Computed values

Sn for Si in plane 1 (site 2, with 2 Ti and 2 Si as neighbours) at a contact of amorphous Ti0.50Si0.50 on Si, sample 10 by r2SCAN (our DFT code, on VASP's structure, spin orbit: False) => segregation energy from the bulk -0.75 eV, shift of the electron barrier 0.002 eV
S-for-Si substitution in layer 4 of a-Ti0.33(Si,Ge)0.67/Si0.5Ge0.5 interface sample 4 (site 1, NN: 1 Ge + 3 Si) by r2SCAN (our DFT code, on VASP's structure, k points: 4) => segregation energy from the bulk -0.44 eV, shift of the electron barrier -0.379 eV
carbon impurity occupying germanium site 24, surrounded by 7 Ti, in an amorphous Ti0.50(Si,Ge)0.50 film contacting Si0.5Ge0.5 (wide sample 6) by HSE06+SOC => segregation energy from the bulk -0.57 eV, shift of the electron barrier -0.073 eV
amorphous Ti0.50Si0.50 contact on Si (sample 6) with As at void site 3 of the film, next to 2 Ti and 6 Si atoms by r2SCAN (VASP, relaxed, k points: 4) => segregation energy from the bulk 0.37 eV, shift of the electron barrier 0.071 eV, volume added by the dopant 15.4 Å³
Ga-for-Si substitution in layer 2 of a-Ti0.62(Si,Ge)0.38/Si0.5Ge0.5 interface sample 3 (site 1, NN: 1 Ge + 3 Si) by r2SCAN (VASP, relaxed) => segregation energy from the bulk -0.3 eV, shift of the electron barrier 0.112 eV, volume added by the dopant 0.528 Å³
substitutional Ga on Si site 3 of plane 5, with 4 Si nearest neighbors, in wide sample 3 of an amorphous Ti0.50Si0.50 contact to Si by HSE06 (VASP, unrelaxed) => segregation energy from the bulk -0.96 eV, shift of the electron barrier 0.456 eV
amorphous Hf0.50Si0.50 contact on Si (sample 3) with P at void site 2 of the film, next to 3 Hf and 5 Si atoms by HSE06+SOC (remark: the film changed) => segregation energy from the bulk -0.02 eV, shift of the electron barrier -0.087 eV
sample 7 of the contact of amorphous Ti0.50Si0.50 on silicon with Si replaced by Sb at plane 3, site 1 (4 Si neighbours) by HSE06+SOC => segregation energy from the bulk 0 eV, shift of the electron barrier -0.465 eV
sample 4 of the contact of amorphous Ti0.33Si0.67 on silicon with Si replaced by B at plane 5, site 4 (4 Si neighbours) by HSE06+SOC => segregation energy from the bulk -0.18 eV, shift of the electron barrier 1.29 eV
Se for Si in plane 2 (site 3, with 3 Ti and 3 Si as neighbours) at a contact of amorphous Ti0.50Si0.50 on Si, sample 11 by r2SCAN (our DFT code, on VASP's structure) => segregation energy from the bulk -1.83 eV, shift of the electron barrier -0.037 eV
B_Si defect coordinated to 3 Co and 2 Si at site 1 in plane 1 of Si/a-Co0.50Si0.50 junction sample 1 by r2SCAN (our DFT code, on VASP's structure) => segregation energy from the bulk -0.14 eV, shift of the electron barrier 0.01 eV
substitutional As at the Ge site with 1 Ti and 3 Si neighbours (site 3) in the amorphous layer of the a-Ti0.50(Si,Ge)0.50/Si0.5Ge0.5 contact (sample 7) by r2SCAN (VASP, unrelaxed, k points: 4) => segregation energy from the bulk -0.95 eV, shift of the electron barrier -0.108 eV
P_Ge at the a-Ti0.33(Si,Ge)0.67/Si0.5Ge0.5 contact (plane 2, site 4, 2 Ge + 2 Si neighbours, sample 3) by HSE06+SOC => segregation energy from the bulk -0.56 eV, shift of the electron barrier -0.588 eV
P for Si in plane 1 (site 6, with 4 Ti and 3 Si as neighbours) at a contact of amorphous Ti0.50Si0.50 on Si, wide sample 4 by HSE06 (VASP, unrelaxed) => segregation energy from the bulk -0.79 eV, shift of the electron barrier -0.033 eV
Sb_Ge at the a-Ti0.50(Si,Ge)0.50/Si0.5Ge0.5 contact (plane 4, site 3, 1 Ge + 3 Si neighbours, sample 6) by r2SCAN (VASP, relaxed) => segregation energy from the bulk -0.49 eV, shift of the electron barrier -0.607 eV, volume added by the dopant 7.87 Å³
C for Si in plane 2 (site 3, with 1 Ti and 4 Si as neighbours) at a contact of amorphous Ti0.50Si0.50 on Si, sample 4 by HSE06+SOC => segregation energy from the bulk 0.14 eV, shift of the electron barrier 0.04 eV
sample 2 of the contact of amorphous Co0.50Si0.50 on silicon with Si replaced by P at plane 2, site 1 (4 Si neighbours) by HSE06 (VASP, unrelaxed, k points: 2) => segregation energy from the bulk -0.96 eV, shift of the electron barrier -0.510 eV
S for Si in plane 2 (site 1, with 1 Ti and 4 Si as neighbours) at a contact of amorphous Ti0.50Si0.50 on Si, sample 11 by HSE06+SOC => segregation energy from the bulk -1.56 eV, shift of the electron barrier -0.099 eV
Al for Si in the film (site 5, with 6 Ti and 2 Si as neighbours) at a contact of amorphous Ti0.62Si0.38 on Si, sample 1 by HSE06+SOC => segregation energy from the bulk -1.04 eV, shift of the electron barrier 0.041 eV
sample 11 of the contact of amorphous Ti0.50Si0.50 on silicon with Si replaced by In at plane 4, site 1 (4 Si neighbours) by r2SCAN (VASP, relaxed) => segregation energy from the bulk -0.77 eV, shift of the electron barrier 0.400 eV, volume added by the dopant 7.23 Å³
Se-for-Si substitution in layer 3 of a-Ti0.33(Si,Ge)0.67/Si0.5Ge0.5 interface sample 4 (site 2, NN: 1 Ge + 3 Si) by HSE06+SOC => segregation energy from the bulk -1.04 eV, shift of the electron barrier -0.210 eV
sample 3 of the contact of amorphous Ni0.50Si0.50 on silicon with Si replaced by Se at plane 1, site 1 (4 Si neighbours) by HSE06+SOC => segregation energy from the bulk -1.75 eV, shift of the electron barrier -0.748 eV
B for Ge in plane 4 (site 3, with 3 Ge and 1 Si as neighbours) at a contact of amorphous Ti0.50(Si,Ge)0.50 on Si0.5Ge0.5, sample 3 by r2SCAN (VASP, unrelaxed, k points: 2) => segregation energy from the bulk -0.15 eV, shift of the electron barrier 0.622 eV
Al for Si in plane 3 (site 1, with 3 Ge and 1 Si as neighbours) at a contact of amorphous Ti0.50(Si,Ge)0.50 on Si0.5Ge0.5, sample 4 by HSE06 (VASP, unrelaxed) => segregation energy from the bulk -0.77 eV, shift of the electron barrier 0.453 eV